Simulation summary

Al$_{5}$W [P6$_{3}$22] (r2SCAN structure) was studied in LAK + Boltzmann transport with a constant relaxation time (remark: the same calculation in r2SCAN missed its lab check on Hall coefficients for a constant mean free path), where its weak-field ordinary Hall coefficient at 295 K with the magnetic field along the a axis equals -4.54 ×10⁻¹⁰ m³/C, its normal Hall coefficient at 295 K in a weak magnetic field parallel to c (negative for n-type conduction) equals -0.827 ×10⁻¹⁰ m³/C and its direction-averaged initial slope dρ_H/dB of the ordinary Hall resistivity at 295 K (negative if electron-like) equals -3.30 ×10⁻¹⁰ m³/C.

Within r2SCAN + Boltzmann transport with a constant mean free path, fluorite-type AuGa$_{2}$ (r2SCAN structure) (remark: this method missed its lab check; the bands' parts of the mean Hall coefficient nearly cancel, so unequal scattering could change even its sign) is found to have an ordinary Hall coefficient for ω$_{cτ}$ ≪ 1 at 295 K (R$_{H}$ < 0 for electrons) of 0.193 ×10⁻¹⁰ m³/C.

NiBi$_{2}$ [C2/m] (r2SCAN structure, axes b < c < a) was studied in PBEsol + Boltzmann transport with a constant relaxation time (remark: the same calculation in r2SCAN missed its lab check on Hall coefficients for a constant mean free path; the mean Hall coefficient's sign depends on the scattering that is assumed), where its direction-averaged initial slope dρ_H/dB of the ordinary Hall resistivity at 295 K (negative if electron-like) equals -0.414 ×10⁻¹⁰ m³/C.

MoGe2 [Pnma] (r2SCAN structure, axes b < a < c) was studied in r2SCAN + Boltzmann transport with a constant mean free path (remark: this method missed its lab check; a component's sign depends on the scattering that is assumed; the bands' parts of the mean Hall coefficient nearly cancel, so unequal scattering could change even its sign), where its weak-field ordinary Hall coefficient at 295 K with the magnetic field along the a axis equals 36.9 ×10⁻¹⁰ m³/C, its weak-field ordinary Hall coefficient at 295 K with the magnetic field along the b axis equals -49.4 ×10⁻¹⁰ m³/C, its normal Hall coefficient at 295 K in a weak magnetic field parallel to c (negative for n-type conduction) equals -12.9 ×10⁻¹⁰ m³/C and its direction-averaged initial slope dρ_H/dB of the ordinary Hall resistivity at 295 K (negative if electron-like) equals -8.46 ×10⁻¹⁰ m³/C.

Pt$_{13}$In$_{9}$ [C2/m] (r2SCAN structure, axes b < c < a) was studied in LAK + Boltzmann transport with a constant relaxation time (remark: the same calculation in r2SCAN missed its lab check on Hall coefficients for a constant mean free path; the mean Hall coefficient's sign depends on the scattering that is assumed), where its direction-averaged initial slope dρ_H/dB of the ordinary Hall resistivity at 295 K (negative if electron-like) equals 0.480 ×10⁻¹⁰ m³/C.

Within HSE06 + Boltzmann transport with a constant relaxation time, Nb$_{5}$Sb$_{4}$ [I4/m] (r2SCAN structure) (remark: the same calculation in r2SCAN missed its lab check on Hall coefficients for a constant mean free path) is found to have a weak-field ordinary Hall coefficient at 295 K with the magnetic field along the a axis of -1.38 ×10⁻¹⁰ m³/C, a normal Hall coefficient at 295 K in a weak magnetic field parallel to c (negative for n-type conduction) of -16.3 ×10⁻¹⁰ m³/C and a direction-averaged initial slope dρ_H/dB of the ordinary Hall resistivity at 295 K (negative if electron-like) of -6.36 ×10⁻¹⁰ m³/C.

Ti2C [Fd-3m] (r2SCAN structure) was studied in PBEsol + Boltzmann transport with a constant mean free path (remark: the same calculation in r2SCAN missed its lab check), where its ordinary Hall coefficient for ω$_{cτ}$ ≪ 1 at 295 K (R$_{H}$ < 0 for electrons) equals 3.62 ×10⁻¹⁰ m³/C.

Within r2SCAN + Boltzmann transport with electron-phonon scattering, hexagonal ZrP [P63/mmc] (remark: this method missed its lab check on Hall coefficients for a constant mean free path) is found to have a weak-field ordinary Hall coefficient at 295 K with the magnetic field along the a axis of -15.9 ×10⁻¹⁰ m³/C, a normal Hall coefficient at 295 K in a weak magnetic field parallel to c (negative for n-type conduction) of -5.89 ×10⁻¹⁰ m³/C, a direction-averaged initial slope dρ_H/dB of the ordinary Hall resistivity at 295 K (negative if electron-like) of -12.6 ×10⁻¹⁰ m³/C and a phonon-limited Hall mobility at 295 K from direction-averaged transport coefficients of 43 cm²/(V s).

Within PBEsol + Boltzmann transport with a constant relaxation time, ZrCl [R$\bar{3}$m] (r2SCAN structure) (remark: the same calculation in r2SCAN missed its lab check on Hall coefficients for a constant mean free path; without dispersion, so weakly bound layers or chains may lie too far apart; the lattice has imaginary phonons at 295 K in one or more functionals; the mean Hall coefficient's sign depends on the scattering that is assumed; so anisotropic that a polycrystal's value can lie far from the mean; numerically unsure, as it hardly conducts in one direction) is found to have a weak-field ordinary Hall coefficient at 295 K with the magnetic field along the a axis of -53.1 ×10⁻¹⁰ m³/C, a normal Hall coefficient at 295 K in a weak magnetic field parallel to c (negative for n-type conduction) of 27.0 ×10⁻¹⁰ m³/C and a direction-averaged initial slope dρ_H/dB of the ordinary Hall resistivity at 295 K (negative if electron-like) of -26.4 ×10⁻¹⁰ m³/C.

TiRuSi [Ima2] (r2SCAN structure, axes c < a < b) was studied in r2SCAN with spin–orbit coupling + Boltzmann transport with a constant mean free path (remark: the same calculation in r2SCAN missed its lab check; a component's sign depends on the scattering that is assumed; so anisotropic that a polycrystal's value can lie far from the mean), where its weak-field ordinary Hall coefficient at 295 K with the magnetic field along the a axis equals 0.040 ×10⁻¹⁰ m³/C, its weak-field ordinary Hall coefficient at 295 K with the magnetic field along the b axis equals 5.89 ×10⁻¹⁰ m³/C, its normal Hall coefficient at 295 K in a weak magnetic field parallel to c (negative for n-type conduction) equals -12.0 ×10⁻¹⁰ m³/C and its direction-averaged initial slope dρ_H/dB of the ordinary Hall resistivity at 295 K (negative if electron-like) equals -2.01 ×10⁻¹⁰ m³/C.

perovskite-type ScRh$_{3}$B (r2SCAN structure) was studied in r2SCAN with spin–orbit coupling + Boltzmann transport with a constant mean free path (remark: the same calculation in r2SCAN missed its lab check), where its ordinary Hall coefficient for ω$_{cτ}$ ≪ 1 at 295 K (R$_{H}$ < 0 for electrons) equals 1.20 ×10⁻¹⁰ m³/C.

MgAg2In [Fm-3m] was studied in r2SCAN + Boltzmann transport with electron-phonon scattering (remark: this method missed its lab check on Hall coefficients for a constant mean free path; the lattice has imaginary phonons at 295 K in one or more functionals), where its ordinary Hall coefficient for ω$_{cτ}$ ≪ 1 at 295 K (R$_{H}$ < 0 for electrons) equals 1.43 ×10⁻¹⁰ m³/C and its lattice-scattering-limited Hall mobility at 295 K equals 24 cm²/(V s).

ZrTe [P-6m2] (r2SCAN structure) was studied in PBEsol + Boltzmann transport with a constant mean free path (remark: the same calculation in r2SCAN missed its lab check; its Fermi surface is small, so slight doping could change this greatly; a component's sign depends on the scattering that is assumed), where its weak-field ordinary Hall coefficient at 295 K with the magnetic field along the a axis equals 219 ×10⁻¹⁰ m³/C, its normal Hall coefficient at 295 K in a weak magnetic field parallel to c (negative for n-type conduction) equals 5.27 ×10⁻¹⁰ m³/C and its direction-averaged initial slope dρ_H/dB of the ordinary Hall resistivity at 295 K (negative if electron-like) equals 148 ×10⁻¹⁰ m³/C.

RuSn$_{2}$ [I4/mcm] (r2SCAN structure) was studied in LAK + Boltzmann transport with a constant relaxation time (remark: the same calculation in r2SCAN missed its lab check on Hall coefficients for a constant mean free path; a component's sign depends on the scattering that is assumed), where its weak-field ordinary Hall coefficient at 295 K with the magnetic field along the a axis equals 2.28 ×10⁻¹⁰ m³/C, its normal Hall coefficient at 295 K in a weak magnetic field parallel to c (negative for n-type conduction) equals 0.879 ×10⁻¹⁰ m³/C and its direction-averaged initial slope dρ_H/dB of the ordinary Hall resistivity at 295 K (negative if electron-like) equals 1.81 ×10⁻¹⁰ m³/C.

Mg [I4/mmm] (r2SCAN structure) was studied in HSE06 + Boltzmann transport with a constant mean free path (remark: the same calculation in r2SCAN missed its lab check; in the main functional it relaxed into a higher symmetry; the lattice has imaginary phonons at 295 K in one or more functionals), where its weak-field ordinary Hall coefficient at 295 K with the magnetic field along the a axis equals -0.337 ×10⁻¹⁰ m³/C, its normal Hall coefficient at 295 K in a weak magnetic field parallel to c (negative for n-type conduction) equals -0.340 ×10⁻¹⁰ m³/C and its direction-averaged initial slope dρ_H/dB of the ordinary Hall resistivity at 295 K (negative if electron-like) equals -0.338 ×10⁻¹⁰ m³/C.

Within PBEsol + Boltzmann transport with electron-phonon scattering, CrB-type HfAl [Cmcm] (axes a < c < b) (remark: the same calculation in r2SCAN missed its lab check on Hall coefficients for a constant mean free path; so anisotropic that a polycrystal's value can lie far from the mean) is found to have a weak-field ordinary Hall coefficient at 295 K with the magnetic field along the a axis of 10.8 ×10⁻¹⁰ m³/C, a weak-field ordinary Hall coefficient at 295 K with the magnetic field along the b axis of 0.686 ×10⁻¹⁰ m³/C, a normal Hall coefficient at 295 K in a weak magnetic field parallel to c (negative for n-type conduction) of 1.49 ×10⁻¹⁰ m³/C, a direction-averaged initial slope dρ_H/dB of the ordinary Hall resistivity at 295 K (negative if electron-like) of 4.31 ×10⁻¹⁰ m³/C and a phonon-limited Hall mobility at 295 K from direction-averaged transport coefficients of 15 cm²/(V s).

BaPdAs2 [Cmcm] (r2SCAN structure, axes c < a < b) was studied in HSE06 + Boltzmann transport with a constant mean free path (remark: the same calculation in r2SCAN missed its lab check; may not be converged; so anisotropic that a polycrystal's value can lie far from the mean), where its weak-field ordinary Hall coefficient at 295 K with the magnetic field along the a axis equals -8.05 ×10⁻¹⁰ m³/C, its weak-field ordinary Hall coefficient at 295 K with the magnetic field along the b axis equals 2.65 ×10⁻¹⁰ m³/C, its normal Hall coefficient at 295 K in a weak magnetic field parallel to c (negative for n-type conduction) equals 18.6 ×10⁻¹⁰ m³/C and its direction-averaged initial slope dρ_H/dB of the ordinary Hall resistivity at 295 K (negative if electron-like) equals 4.39 ×10⁻¹⁰ m³/C.

Within RPBE + Boltzmann transport with electron-phonon scattering, LiPdGa$_{2}$ [Fm$\bar{3}$m] (remark: the same calculation in r2SCAN missed its lab check on Hall coefficients for a constant mean free path) is found to have an ordinary Hall coefficient for ω$_{cτ}$ ≪ 1 at 295 K (R$_{H}$ < 0 for electrons) of 0.677 ×10⁻¹⁰ m³/C and a lattice-scattering-limited Hall mobility at 295 K of 5.1 cm²/(V s).

Within r2SCAN + Boltzmann transport with a constant mean free path, TaBe2 [Fd-3m] (r2SCAN structure) (remark: this method missed its lab check; the mean Hall coefficient's sign depends on the scattering that is assumed; the bands' parts of the mean Hall coefficient nearly cancel, so unequal scattering could change even its sign) is found to have an ordinary Hall coefficient for ω$_{cτ}$ ≪ 1 at 295 K (R$_{H}$ < 0 for electrons) of -0.386 ×10⁻¹⁰ m³/C.

BaPdSi [P2$_{1}$3] (r2SCAN structure) was studied in PBEsol + Boltzmann transport with a constant relaxation time (remark: the same calculation in r2SCAN missed its lab check on Hall coefficients for a constant mean free path), where its ordinary Hall coefficient for ω$_{cτ}$ ≪ 1 at 295 K (R$_{H}$ < 0 for electrons) equals 12.7 ×10⁻¹⁰ m³/C.

Within LAK + Boltzmann transport with a constant relaxation time, Li$_{8}$Pb$_{3}$ [R$\bar{3}$m] (r2SCAN structure) (remark: the same calculation in r2SCAN missed its lab check on Hall coefficients for a constant mean free path; so anisotropic that a polycrystal's value can lie far from the mean) is found to have a weak-field ordinary Hall coefficient at 295 K with the magnetic field along the a axis of -1.22 ×10⁻¹⁰ m³/C, a normal Hall coefficient at 295 K in a weak magnetic field parallel to c (negative for n-type conduction) of 3.15 ×10⁻¹⁰ m³/C and a direction-averaged initial slope dρ_H/dB of the ordinary Hall resistivity at 295 K (negative if electron-like) of 0.237 ×10⁻¹⁰ m³/C.

Within HSE06 + Boltzmann transport with a constant mean free path, Pd$_{15}$P$_{2}$ [R$\bar{3}$] (r2SCAN structure) (remark: the same calculation in r2SCAN missed its lab check; the mean Hall coefficient's sign depends on the scattering that is assumed) is found to have a weak-field ordinary Hall coefficient at 295 K with the magnetic field along the a axis of 1.15 ×10⁻¹⁰ m³/C, a normal Hall coefficient at 295 K in a weak magnetic field parallel to c (negative for n-type conduction) of -0.374 ×10⁻¹⁰ m³/C and a direction-averaged initial slope dρ_H/dB of the ordinary Hall resistivity at 295 K (negative if electron-like) of 0.639 ×10⁻¹⁰ m³/C.

Within HSE06 + Boltzmann transport with a constant relaxation time, CrB-type ScSi [Cmcm] (r2SCAN structure, axes c < a < b) (remark: the same calculation in r2SCAN missed its lab check on Hall coefficients for a constant mean free path; so anisotropic that a polycrystal's value can lie far from the mean) is found to have a weak-field ordinary Hall coefficient at 295 K with the magnetic field along the a axis of 0.371 ×10⁻¹⁰ m³/C, a weak-field ordinary Hall coefficient at 295 K with the magnetic field along the b axis of 3.26 ×10⁻¹⁰ m³/C, a normal Hall coefficient at 295 K in a weak magnetic field parallel to c (negative for n-type conduction) of 7.76 ×10⁻¹⁰ m³/C and a direction-averaged initial slope dρ_H/dB of the ordinary Hall resistivity at 295 K (negative if electron-like) of 3.80 ×10⁻¹⁰ m³/C.

B11 TiAu [P4/nmm] (r2SCAN structure) was studied in r2SCAN with spin–orbit coupling + Boltzmann transport with a constant relaxation time (remark: the same calculation in r2SCAN missed its lab check on Hall coefficients for a constant mean free path; so anisotropic that a polycrystal's value can lie far from the mean), where its weak-field ordinary Hall coefficient at 295 K with the magnetic field along the a axis equals 0.355 ×10⁻¹⁰ m³/C, its normal Hall coefficient at 295 K in a weak magnetic field parallel to c (negative for n-type conduction) equals 1.56 ×10⁻¹⁰ m³/C and its direction-averaged initial slope dρ_H/dB of the ordinary Hall resistivity at 295 K (negative if electron-like) equals 0.757 ×10⁻¹⁰ m³/C.

LiRhGa2 [Fm-3m] (r2SCAN structure) was studied in LAK + Boltzmann transport with a constant relaxation time (remark: the same calculation in r2SCAN missed its lab check on Hall coefficients for a constant mean free path), where its ordinary Hall coefficient for ω$_{cτ}$ ≪ 1 at 295 K (R$_{H}$ < 0 for electrons) equals 0.967 ×10⁻¹⁰ m³/C.

Within LAK + Boltzmann transport with a constant relaxation time, CsCl-type YTl [Pm-3m] (r2SCAN structure) (remark: the same calculation in r2SCAN missed its lab check on Hall coefficients for a constant mean free path) is found to have an ordinary Hall coefficient for ω$_{cτ}$ ≪ 1 at 295 K (R$_{H}$ < 0 for electrons) of -8.76 ×10⁻¹⁰ m³/C.

Mg$_{3}$Hg [R32] (r2SCAN structure) was studied in r2SCAN with spin–orbit coupling + Boltzmann transport with a constant relaxation time (remark: the same calculation in r2SCAN missed its lab check on Hall coefficients for a constant mean free path; the mean Hall coefficient's sign depends on the scattering that is assumed), where its weak-field ordinary Hall coefficient at 295 K with the magnetic field along the a axis equals -0.767 ×10⁻¹⁰ m³/C, its normal Hall coefficient at 295 K in a weak magnetic field parallel to c (negative for n-type conduction) equals 2.61 ×10⁻¹⁰ m³/C and its direction-averaged initial slope dρ_H/dB of the ordinary Hall resistivity at 295 K (negative if electron-like) equals 0.359 ×10⁻¹⁰ m³/C.

BaAuSn$_{3}$ [I4mm] (r2SCAN structure) was studied in HSE06 + Boltzmann transport with a constant relaxation time (remark: the same calculation in r2SCAN missed its lab check on Hall coefficients for a constant mean free path; so anisotropic that a polycrystal's value can lie far from the mean), where its weak-field ordinary Hall coefficient at 295 K with the magnetic field along the a axis equals 9.68 ×10⁻¹⁰ m³/C, its normal Hall coefficient at 295 K in a weak magnetic field parallel to c (negative for n-type conduction) equals 7.91 ×10⁻¹⁰ m³/C and its direction-averaged initial slope dρ_H/dB of the ordinary Hall resistivity at 295 K (negative if electron-like) equals 9.09 ×10⁻¹⁰ m³/C.

Within RPBE + Boltzmann transport with electron-phonon scattering, ScNi [Pm$\bar{3}$m] (remark: the same calculation in r2SCAN missed its lab check on Hall coefficients for a constant mean free path) is found to have an ordinary Hall coefficient for ω$_{cτ}$ ≪ 1 at 295 K (R$_{H}$ < 0 for electrons) of -0.307 ×10⁻¹⁰ m³/C and a lattice-scattering-limited Hall mobility at 295 K of 3.6 cm²/(V s).

CaZn$_{2}$Si$_{2}$ [I4/mmm] (r2SCAN structure) was studied in PBEsol + Boltzmann transport with a constant mean free path (remark: the same calculation in r2SCAN missed its lab check; a component's sign depends on the scattering that is assumed), where its weak-field ordinary Hall coefficient at 295 K with the magnetic field along the a axis equals 1.81 ×10⁻¹⁰ m³/C, its normal Hall coefficient at 295 K in a weak magnetic field parallel to c (negative for n-type conduction) equals -2.69 ×10⁻¹⁰ m³/C and its direction-averaged initial slope dρ_H/dB of the ordinary Hall resistivity at 295 K (negative if electron-like) equals 0.314 ×10⁻¹⁰ m³/C.

La$_{5}$RuPb$_{3}$ [P6$_{3}$/mcm] (r2SCAN structure) was studied in r2SCAN with spin–orbit coupling + Boltzmann transport with a constant relaxation time (remark: the same calculation in r2SCAN missed its lab check on Hall coefficients for a constant mean free path; the mean Hall coefficient's sign depends on the scattering that is assumed; so anisotropic that a polycrystal's value can lie far from the mean), where its weak-field ordinary Hall coefficient at 295 K with the magnetic field along the a axis equals -6.74 ×10⁻¹⁰ m³/C, its normal Hall coefficient at 295 K in a weak magnetic field parallel to c (negative for n-type conduction) equals -18.9 ×10⁻¹⁰ m³/C and its direction-averaged initial slope dρ_H/dB of the ordinary Hall resistivity at 295 K (negative if electron-like) equals -10.8 ×10⁻¹⁰ m³/C.

Ba$_{2}$Bi [I4/mmm] (r2SCAN structure) was studied in HSE06 + Boltzmann transport with a constant mean free path (remark: the same calculation in r2SCAN missed its lab check; without dispersion, so weakly bound layers or chains may lie too far apart; the mean Hall coefficient's sign depends on the scattering that is assumed; so anisotropic that a polycrystal's value can lie far from the mean), where its weak-field ordinary Hall coefficient at 295 K with the magnetic field along the a axis equals -10.7 ×10⁻¹⁰ m³/C, its normal Hall coefficient at 295 K in a weak magnetic field parallel to c (negative for n-type conduction) equals 0.266 ×10⁻¹⁰ m³/C and its direction-averaged initial slope dρ_H/dB of the ordinary Hall resistivity at 295 K (negative if electron-like) equals -7.02 ×10⁻¹⁰ m³/C.